DFT results

Calculations on the (100) facet of SrLa2O4 in Cmce with DFT (r2SCAN) yield an ionization potential of 4.88 eV. With r2SCAN+rVV10, we obtain for the (110) facet of chalcopyrite copper gallium sulfide an ionization potential of 5.52 eV. Calculations on the (112) facet of CuAu-type copper gallium telluride with DFT (r2SCAN) yield an ionization potential of 4.78 eV. With DFT (r2SCAN), we obtain for the (11-22) facet of BaSnGe3O9 in P-6c2 an ionization potential of 6.65 eV. With r2SCAN+rVV10, we obtain for the (110) facet of YMoN3 in C2/c an ionization potential of 5.46 eV. Calculations on the (10-10) surface of BaSrMn2O6 in P63/mmc with r2SCAN+U yield an ionization potential of 4.58 eV. With r2SCAN+rVV10, we obtain for the (100) facet of Li2MgGeTe4 in I-4 an ionization potential of 5.47 eV. With r2SCAN+rVV10, we obtain for the (010) facet of arsenic tritelluride (As2Te3) in P21/c an ionization potential of 4.86 eV. Calculations on the (01-2) facet of K2Te3O7 in P-1 with DFT (r2SCAN) yield an ionization potential of 5.78 eV. Calculations on the (11-20) facet of potassium hexafluoroosmate(V) (KOsF6) in R-3 with DFT (r2SCAN) yield an ionization potential of 7.74 eV. Calculations on the (101) facet of marcasite-type ruthenium ditelluride with DFT (r2SCAN) yield an ionization potential of 4.82 eV. With r2SCAN+rVV10, we obtain for the (10-10) surface of Cs3AuO in P63/mmc an ionization potential of 3.00 eV. With DFT (r2SCAN), we obtain for the (100) surface of Lu2MgS4 in Fd-3m an ionization potential of 6.02 eV. Calculations on the (100) facet of Cs4HfO4 in P21/c with DFT (r2SCAN) yield an ionization potential of 2.82 eV. Calculations on the (111) facet of Y2FeCrO6 in P21/c with r2SCAN+U yield an ionization potential of 5.58 eV. With DFT (r2SCAN), we obtain for the (010) surface of BeSnAsP in Cc an ionization potential of 5.23 eV. Calculations on the (0001) facet of Ga4C3 in R-3m with DFT (r2SCAN) yield an ionization potential of 3.50 eV. Calculations on the (110) surface of antiperovskite Sr3SnO in Pm-3m with DFT (r2SCAN) yield an ionization potential of 1.78 eV. Calculations on the (201) surface of CaY2Te4 in C2/m with DFT (r2SCAN) yield an ionization potential of 5.57 eV. Calculations on the (110) facet of Ca2Y2O5 in Cmce with DFT (r2SCAN) yield an ionization potential of 4.94 eV. Calculations on the (0001) facet of ilmenite-type cadmium metagermanate with DFT (r2SCAN) yield an ionization potential of 5.81 eV. Calculations on the (11-1) facet of Sr2MgGe2N2 in P21/m with DFT (r2SCAN) yield an ionization potential of 2.98 eV. Calculations on the (001) surface of Dy2ZrS5 in Pnma with DFT (r2SCAN) (remark: 4f levels left out) yield an ionization potential of 6.39 eV. With r2SCAN+rVV10, we obtain for the (0001) facet of Bi2Sn2Te5 in P-3m1 an ionization potential of 5.07 eV. With DFT (r2SCAN), we obtain for the (010) facet of Zn3CrN4 in Pmn21 (nonmagnetic calculation) an ionization potential of 5.23 eV. With DFT (r2SCAN), we obtain for the (100) facet of Cu2SiTe2Se in Cmc21 an ionization potential of 4.68 eV. With r2SCAN+rVV10, we obtain for the (101) facet of Pb3GeO5 in P21 an ionization potential of 5.51 eV. With DFT (r2SCAN), we obtain for the (010) facet of orthorhombic lanthanum tantalate an ionization potential of 6.52 eV. With r2SCAN+rVV10, we obtain for the (110) surface of AgHg2BS4 in Pmn21 an ionization potential of 5.67 eV. With DFT (r2SCAN), we obtain for the (100) surface of Ag2SiO3 in Cmc21 an ionization potential of 5.93 eV. With DFT (r2SCAN), we obtain for the (110) facet of pyrochlore lanthanum hafnate in Fd-3m an ionization potential of 5.55 eV. With DFT (r2SCAN), we obtain for the (001) surface of ZrOTe in P4/nmm an ionization potential of 5.47 eV.